Calculated properties

Crystal & Space group & System & Method & Remark & Result \\
\hline
CsLu3Cu2Te6 & C2/m & - & r2SCAN+rVV10 & - & ρ 6.91 g/cm3; energy above the convex hull of competing phases 1 meV per atom; atomization energy per atom 4.33 eV atom⁻¹ \\
RbBaAg2Te4 & I4mm & (103) surface & r2SCAN & perhaps lowered by a distortion & surface energy 0.3 J/m^2 \\